Computed values

| Formula | System | Functional | Remark | net charge on Si from ground-state IAO population analysis [e] |
|---|---|---|---|---|
| SiO2 on (001)-oriented Si | Si atom (bonded to 5 O at 1.65 to 1.81 Å; 1.8 Å from the defect's centre; 3.6 Å into the amorphous SiO2 from the interface) at an O dangling bond (backed by one Si) (charge -1; 4.0 Å into the amorphous SiO2 from the interface) in a stack | HSE06 hybrid DFT | one small model of the interface | 1.79 |
| La-doped HfO2/SiO2 on Si(001) | Si atom (bonded to 1 O at 1.67 Å and 3 Si at 2.33 to 2.43 Å; 0.6 Å into the Si from the Si/SiO2 interface at the channel's lower face) in a stack | HSE06 hybrid DFT | one small model of the interface | 0.57 |
| SiO2/4H-SiC stack with (0001) and (000-1) interfaces (model 2) | Si atom (bonded to 1 H at 1.47 Å and 3 C at 1.88 to 1.89 Å; 0.8 Å into the 4H-SiC from the interface at the Si face (0001) of 4H-SiC) in a stack | HSE06 hybrid DFT | one small model of the interface | 0.91 |
| model 2 of an amorphous HfO2 film on amorphous SiO2 | Si atom (bonded to 4 O at 1.60 to 1.62 Å; 4.4 Å into the amorphous SiO2 from the interface) in a stack | HSE06 hybrid DFT | one small model of the interface | 1.84 |